formula & symmetry & system & method & optical absorption threshold at 10 per micron [eV] & R(589 nm) [%] & RI at 589 nm & extinction coefficient at 589 nm & RI at 193 nm & extinction coefficient at 193 nm \\
\hline
monoclinic YLuCd2P2O2 & No. 10 & on the lattice of YLuZn2P2O2 & HSE06 & 3.403 & 25.57 & 3.045 & 0.021 & 1.745 & 2.667 \\